Calculated properties

MgO₃Si (space group P1̄)
functional: HSE06 hybrid DFT
calculated min. direct gap: 6.24 eV
experiment: MgO3Si (enstatite, Pbca): band gap 8.8 eV (300 K, normal-incidence specular reflectance)

B₆HfMg₇O₁₈ (space group R3̄)
functional: HSE06 hybrid DFT
calculated min. direct gap: 6.59 eV

zinc blende CdSe (space group F4̄3m)
functional: r²SCAN+rVV10
calculated min. direct gap: 1.02 eV
experiment: band gap 1.7 eV (zincblende, 300 K)

FeMnO₆Y₂ (space group P2₁/c)
functional: HSE06 hybrid DFT
calculated min. direct gap: 2.25 eV

LaBiOSe2 (space group P4/nmm)
functional: vdW-DF3-opt2
calculated min. direct gap: 0.69 eV

LuBi3O6 (space group R-3)
functional: HSE06 hybrid DFT
calculated min. direct gap: 3.58 eV

orthoferrite FeO₃Y
functional: HSE06 hybrid DFT
calculated min. direct gap: 3.63 eV
calculated Eg^SOC: 3.63 eV
experiment: band gap 2.6 eV (n-type)

O₄PbSn (space group I4̄)
functional: HSE06 hybrid DFT
calculated min. direct gap: 2.63 eV

As₆Cu₁₁O₂₆ (space group P1̄)
functional: r²SCAN+U
calculated min. direct gap: 1.51 eV

Sr2FeH6 (space group Fm-3m)
functional: HSE06 hybrid DFT
calculated min. direct gap: 3.78 eV

BaSr2Ti2O7 (space group I4/mmm)
functional: HSE06 hybrid DFT
calculated min. direct gap: 3.55 eV

CuKO₂ (space group Cmcm)
functional: HSE06 hybrid DFT
calculated min. direct gap: 3.35 eV

Mg4ZnO5 (space group C2/m)
functional: HSE06 hybrid DFT
calculated min. direct gap: 5.76 eV

Ba₂NdO₆Ru (space group C2/m)
functional: HSE06 hybrid DFT
remark: 4f levels left out
calculated min. direct gap: 2.45 eV
calculated Eg^SOC: 2.32 eV

andalusite-type Al₂GeO₅
functional: HSE06 hybrid DFT
calculated min. direct gap: 5.74 eV
crystal density: 3.80 g/cm^3
energy relative to competing phases: 9 meV atom⁻¹

K2NaAlO3 (space group C2/m)
functional: HSE06 hybrid DFT
calculated min. direct gap: 4.73 eV

SrGe6N8 (space group Imm2)
functional: HSE06 hybrid DFT
calculated min. direct gap: 4.54 eV

BaCdPF (space group P4/nmm)
functional: HSE06 hybrid DFT
calculated min. direct gap: 1.86 eV

GaNaS₂ (space group I4̄2d)
functional: HSE06 hybrid DFT
calculated min. direct gap: 3.80 eV

barytocalcite BaC₂CaO₆
functional: HSE06 hybrid DFT
calculated min. direct gap: 6.76 eV

HfOS (space group P2₁3)
functional: HSE06 hybrid DFT
calculated min. direct gap: 4.78 eV

Li₂O (space group Fm3̄m)
functional: HSE06 hybrid DFT
calculated min. direct gap: 7.16 eV

Cd₂HgMgSe₄ (space group I4̄2m)
functional: HSE06 hybrid DFT
calculated min. direct gap: 1.61 eV

Ca₃Ga₃N₅ (space group P1̄)
functional: HSE06 hybrid DFT
calculated min. direct gap: 2.92 eV

BaO₂Zn (space group P3₁21)
functional: HSE06 hybrid DFT
calculated min. direct gap: 3.96 eV

AlCu₂InS₂Se₂ (space group P1)
functional: HSE06 hybrid DFT
calculated min. direct gap: 1.73 eV

Al₄O₇Sr (space group C2/c)
functional: HSE06 hybrid DFT
calculated min. direct gap: 5.55 eV
experiment: Al4O7Sr (C2/c): optical gap 5.11 eV (powder, doped with 15% Dy3+, combustion synthesis, UV absorption)

AgIn3As2Se2 (space group P-4m2)
functional: HSE06 hybrid DFT
calculated min. direct gap: 0.49 eV
calculated Eg^SOC: 0.40 eV

stannite CdCu₂SiTe₄ (space group I4̄2m)
functional: HSE06 hybrid DFT
calculated min. direct gap: 1.33 eV

Cl₆Na₃Sc (space group P2₁/c)
functional: HSE06 hybrid DFT
calculated min. direct gap: 5.65 eV

CuInSiS4 (space group I-4)
functional: HSE06 hybrid DFT
calculated min. direct gap: 2.80 eV
calculated Eg^SOC: 2.73 eV

Li₃O₈V₅ (space group R3̄m)
functional: HSE06 hybrid DFT
calculated min. direct gap: 1.13 eV